Calculated properties

[PET-OMAD-S+D3(BJ) (machine-learned potential)] KTaO3 (Pm-3m), +2% biaxial strain in the (001) plane, other dimensions held: total energy per atom referenced to zero strain = 15.30 meV per atom, ⟨σ∥⟩ (tension positive) = 9.344 GPa
[MACE-MPA-0 (machine-learned potential)] zinc-blende CdSe, uniaxially strained by -0.8% along [001]: total energy per atom referenced to zero strain = 0.113 meV per atom, uniaxial tensile stress (negative in compression) = -0.147 GPa
[PET-MAD-S 1.6 (machine-learned potential)] GaBAs2 (P-4m2, no. 115), -2% (001) biaxial strain: total energy per atom referenced to zero strain = 8.766 meV per atom, ⟨σ∥⟩ (tension positive) = -4.027 GPa
[PBE] MgMoN2 (P63/mmc), +2% biaxial strain in the (0001) plane: total energy per atom referenced to zero strain = 15.27 meV per atom, ⟨σ∥⟩ (tension positive) = 11.85 GPa
[MACE-MPA-0 (machine-learned potential)] gamma-CuTi-type AgTi, +3% (001) biaxial strain: total energy per atom referenced to zero strain = 7.512 meV per atom, ⟨σ∥⟩ (tension positive) = 1.993 GPa
[PBE] Cu (Fm-3m, no. 225), +1.6% (001) biaxial strain (remark: doubtful): total energy per atom referenced to zero strain = 1.036 meV per atom
[PET-OMat-S (machine-learned potential)] zinc-blende SiC, +1.5% (110) biaxial strain: total energy per atom referenced to zero strain = 7.728 meV per atom, ⟨σ∥⟩ (tension positive) = 7.639 GPa
[PBE+D3(BJ)] antifluorite Li2Se, +2% (111) biaxial strain: total energy per atom referenced to zero strain = 3.620 meV per atom, ⟨σ∥⟩ (tension positive) = 1.677 GPa
[MS2] Ca3BN3 (P4/mmm, no. 123), -1.2% (001) biaxial strain: total energy per atom referenced to zero strain = 2.929 meV per atom, ⟨σ∥⟩ (tension positive) = -2.433 GPa
[PET-MAD-S 1.6+D3(BJ) (machine-learned potential)] AlGaInN3 (P3m1, no. 156), -2.4% (0001) biaxial strain: total energy per atom referenced to zero strain = 17.89 meV per atom, ⟨σ∥⟩ (tension positive) = -10.06 GPa
[PET-OMAD-S (machine-learned potential)] alpha-Sn (Fd-3m, no. 227), -2% (001) biaxial strain: total energy per atom referenced to zero strain = 4.995 meV per atom, ⟨σ∥⟩ (tension positive) = -1.098 GPa
[r2SCAN] β-Li3Sb, +1% axial strain along [111] at fixed cross-section: total energy per atom referenced to zero strain = 0.421 meV per atom, uniaxial tensile stress (negative in compression) = 0.998 GPa
[PBE] AlH3 (R-3c, no. 167), -1% (10-10) biaxial strain: total energy per atom referenced to zero strain = 0.505 meV per atom, ⟨σ∥⟩ (tension positive) = -0.935 GPa
[r2SCAN] TiCd (P4/nmm), +3% biaxial strain in the (001) plane, other dimensions held (remark: doubtful): total energy per atom referenced to zero strain = 21.10 meV per atom
[AM05] YSeH (P-6m2, no. 187), uniaxially strained by +1.6% along [11-20]: total energy per atom referenced to zero strain = 2.064 meV per atom, uniaxial tensile stress (negative in compression) = 2.508 GPa
[Tersoff (force field)] zinc-blende GaAs, +2.4% axial strain along [110] at fixed cross-section: total energy per atom referenced to zero strain = 4.838 meV per atom, uniaxial tensile stress (negative in compression) = 2.775 GPa